{"formula": "atomic F adsorbed on Al-terminated γ-TiAl(110) precovered with 17.5 Al per nm²", "case": "supercell area of 1.37 nm²", "xc": "rev-vdW-DF2", "shortest bond from adsorbate F to surface Al [Å]": 1.90}